Calculated properties

crystal, symmetry, system, theory, result
GeSnO3, Pm-3m, at the lattice parameters of GeTiO3, PBEsol, "Poisson's ratio (Hill) 0.341; polycrystalline longitudinal elastic wave velocity v_l 7.770 km/s; speed of sound (shear waves, polycrystal) 3.820 km/s; Θ_D (elastic) 568.5 K"
AuPdAl2, Fm-3m, at the lattice parameters of Li2PdAu, r2SCAN+rVV10, Poisson's ratio (Hill) 0.384
KScTi2O6, Fm-3m, -, PBE, "Poisson's ratio (Hill) 0.269; polycrystalline longitudinal elastic wave velocity v_l 8.840 km/s; speed of sound (shear waves, polycrystal) 4.969 km/s; Θ_D (elastic) 726.8 K"
half-Heusler ScNiBi, F-43m, -, LDA, "Poisson's ratio (Hill) 0.269; polycrystalline longitudinal elastic wave velocity v_l 4.748 km/s; speed of sound (shear waves, polycrystal) 2.671 km/s; Θ_D (elastic) 331.8 K"